Simulation summary

crystal	symmetry	case	functional	result
KFeAlH6	P312	-	HSEsol	calculated minimum direct band gap 3.397 eV
Hg4Pb3Se2Te5	R3m	-	hybrid DFT (HSE06)	calculated energy band gap 0.7 eV
V5Pt3	P-4m2	-	DFT-PBEsol	average volume per atom 14 A^3/atom
Rh2CrAg	P4/mmm	at the lattice parameters of MgCrRh2	WC	density of states within about 0.2 eV of the Fermi energy 1.117 states/eV per atom; mean magnitude of the group velocity on the Fermi surface 1.955 10⁵ m/s; spin polarisation in the vicinity of the Fermi level 50.88 %; maximum atom-resolved spin moment 1.625 μB